DFT results

PBEsol on HSE06 geometries gives the F<sub>i</sub>-O<sub>i</sub> associate in 4H-silicon carbide [P6<sub>3</sub>mc] (4H polytype, charge 0, spin 1/2, about Cs symmetry, nucleus: F with 2 Si at 1.80 to 2.06 Å, part of the defect, 2.09 Å from the atom with the most spin) (remark: this charge is never the stable one; in a test radical the isotropic part was over 25% off the all-electron value) an isotropic ¹⁹F hyperfine coupling a of 133 MHz and an axial ¹⁹F hyperfine coupling b (A∥ = a + 2b) of 66.6 MHz.
PBEsol on HSE06 geometries predicts that the As<sub>Si</sub>-F<sub>i</sub> associate in low quartz (silica) (charge +1, spin 1/2, about C1 symmetry, nucleus: F with 1 O at 1.93 Å, part of the defect and with the most spin) (remark: in a test radical the isotropic part was over 25% off the all-electron value) has an isotropic ¹⁹F hyperfine coupling a of 353 MHz and an axial ¹⁹F hyperfine coupling b (A∥ = a + 2b) of 853 MHz.
PBEsol on HSE06 geometries predicts that the F<sub>O</sub>-F<sub>i</sub> associate in IGZO [P2/m] (Ga and Zn ordered in rows, charge +1, spin 1/2, on the O site with 2 Ga and 2 Zn at a mean 1.99 Å, about C1 symmetry, nucleus: F with 1 Ga at 1.91 Å and 2 Zn at 1.95 to 2.07 Å, part of the defect, 2.33 Å from the atom with the most spin) (remark: in a test radical the isotropic part was over 25% off the all-electron value) has an isotropic ¹⁹F hyperfine coupling a of 3.10 MHz and an axial ¹⁹F hyperfine coupling b (A∥ = a + 2b) of 43.5 MHz.
DD-PBE0 on HSE06 geometries gives the Al<sub>Hf</sub>-F<sub>i</sub> associate in m-hafnium oxide (charge -1, spin 1/2, about C1 symmetry, nucleus: F with 3 Hf at 2.12 to 2.66 Å and 3 O at 2.36 to 2.42 Å, part of the defect, 2.36 Å from the atom with the most spin) (remark: this charge is never the stable one) an isotropic ¹⁹F hyperfine coupling a of -7.78 MHz, an axial ¹⁹F hyperfine coupling b (A∥ = a + 2b) of 3.05 MHz and a net spin on the atom (in its Voronoi cell) of 0.000 electrons.
DD-PBE0 on HSE06 geometries predicts that the Ge<sub>In</sub>-F<sub>i</sub> associate in c-indium oxide (charge +1, spin 1/2, on the In site with 6 O at a mean 2.18 Å, about C1 symmetry, nucleus: F with 2 In at 2.10 to 2.14 Å and 1 O at 2.34 Å, part of the defect, 2.34 Å from the atom with the most spin) (remark: a lower, rearranged state exists) has an isotropic ¹⁹F hyperfine coupling a of 80.2 MHz, an axial ¹⁹F hyperfine coupling b (A∥ = a + 2b) of 101 MHz and a net spin on the atom (in its Voronoi cell) of 0.048 electrons.
PBEsol on HSE06 geometries predicts that the F<sub>O</sub>-v<sub>Al</sub> associate in corundum (alumina) (charge 0, spin 1, about C1 symmetry, nucleus: F with 3 Al at 1.85 to 2.06 Å, part of the defect, 3.1 Å from the atom with the most spin) (remark: in a test radical the isotropic part was over 25% off the all-electron value) has an isotropic ¹⁹F hyperfine coupling a of -2.81 MHz and an axial ¹⁹F hyperfine coupling b (A∥ = a + 2b) of 2.03 MHz.
HSE06 gives Au on Si's site next to interstitial F in diamond cubic Si [Fd-3m] (charge 0, spin 1, about Cs symmetry, nucleus: F with 1 Si at 1.62 Å, part of the defect, 3.01 Å from the atom with the most spin) (remark: the ground state is unsure; in a test radical the isotropic part was over 25% off the all-electron value) an isotropic ¹⁹F hyperfine coupling a of -8.99 MHz and an axial ¹⁹F hyperfine coupling b (A∥ = a + 2b) of -1.84 MHz.
DD-PBE0 on HSE06 geometries gives F on O's site next to N on O's site in beta-Ga2O3 [C2/m] (charge +1, spin 1/2, on the O site with 3 Ga at a mean 1.91 Å and the O site with 3 Ga at a mean 1.87 Å, about C1 symmetry, nucleus: F with 2 Ga at 1.92 to 2.17 Å, part of the defect, 2.89 Å from the atom with the most spin) an isotropic ¹⁹F hyperfine coupling a of -3.36 MHz, an axial ¹⁹F hyperfine coupling b (A∥ = a + 2b) of 6.22 MHz and a net spin on the atom (in its Voronoi cell) of 0.002 electrons.
r2SCAN on HSE06 geometries gives F<sub>O</sub> in rutile (titanium dioxide) (charge 0, spin 1/2, about Cs symmetry, nucleus: F with 3 Ti at 2.08 to 2.14 Å, part of the defect, 2.08 Å from the atom with the most spin) (remark: in a test radical the isotropic part was over 25% off the all-electron value) an isotropic ¹⁹F hyperfine coupling a of 6.13 MHz and an axial ¹⁹F hyperfine coupling b (A∥ = a + 2b) of 9.48 MHz.
DD-PBE0 on HSE06 geometries predicts that F<sub>C</sub> in diamond (carbon) (charge +2, spin 1/2, about C3v symmetry, nucleus: F with 1 C at 1.46 Å, part of the defect, 1.95 Å from the atom with the most spin) has an isotropic ¹⁹F hyperfine coupling a of 3102 MHz, an axial ¹⁹F hyperfine coupling b (A∥ = a + 2b) of 11.1 MHz and a net spin on the atom (in its Voronoi cell) of 0.065 electrons.
r2SCAN on HSE06 geometries predicts that F<sub>As</sub> in zinc-blende gallium arsenide [F-43m] (charge +1, spin 1/2, about Cs symmetry, nucleus: F with 2 Ga at 2.04 to 2.05 Å, part of the defect, 3.13 Å from the atom with the most spin) (remark: this charge is never the stable one; in a test radical the isotropic part was over 25% off the all-electron value) has an isotropic ¹⁹F hyperfine coupling a of 485 MHz and an axial ¹⁹F hyperfine coupling b (A∥ = a + 2b) of 28.6 MHz.
HSE06 predicts that the F<sub>O</sub>-H<sub>i</sub> associate in sinoite (disilicon dinitride oxide) (charge -1, spin 1/2, about Cs symmetry, nucleus: F with 2 Si at 1.90 to 1.94 Å, part of the defect, 1.9 Å from the atom with the most spin) (remark: this charge is never the stable one; in a test radical the isotropic part was over 25% off the all-electron value) has an isotropic ¹⁹F hyperfine coupling a of 288 MHz and an axial ¹⁹F hyperfine coupling b (A∥ = a + 2b) of 130 MHz.
DD-PBE0 on HSE06 geometries gives the v<sub>Ga</sub>-F<sub>i</sub> associate in wurtzite gallium nitride [P6<sub>3</sub>mc] (charge +1, spin 3/2, about C3v symmetry, nucleus: F with 1 N at 1.46 Å, part of the defect, 2.58 Å from the atom with the most spin) (remark: a state with opposed spins is lower; the ground state is unsure) an isotropic ¹⁹F hyperfine coupling a of 164 MHz, an axial ¹⁹F hyperfine coupling b (A∥ = a + 2b) of -11.9 MHz and a net spin on the atom (in its Voronoi cell) of 0.070 electrons.